formula  system  method  remark  distance of the nearest gallium neighbor from the vacancy center [Å]  separation between the vacant lattice site and the 2nd through 3rd closest neighboring gallium atoms [Å]  vacancy–Ga distance (4th nearest Ga atom) [Å]
beta-Ga<sub>2</sub>O<sub>3</sub>  oxygen vacancies, O site, CN = 4, charge state q = +2  HSE06  a lower structure may have been missed; this charge state may not be the stable one  2.22  2.30  2.83